First-principles data

F-43m CdTe(111)B on C2/c Lu2SiO5(11-1) by r²SCAN+rVV10 with HSE06 band edges => valence-band offset (film minus the substrate) 2.98 eV, conduction-band offset (film minus the substrate) -2.25 eV